| Crystal | Case | Functional | Remark | Activation barrier from the adsorbed reactant [eV] | Reverse activation barrier from the separately adsorbed products [eV] | Energy of the transition state less that on the clean surface, both relative to the gas [eV] |
|---|---|---|---|---|---|---|
| the reaction CH3C(C)CHC(C)CH3* → CH3C(C)CH* + CH3CC* on Ru(0001) precovered with 3.9 N per nm² | 1.02 nm² cell | RPBE//rev-vdW-DF2 | the layer rearranges into a higher form than its reference, and a lower one may exist; the search may have missed a lower arrangement of the layer | 1.47 | 0.76 | 1.05 |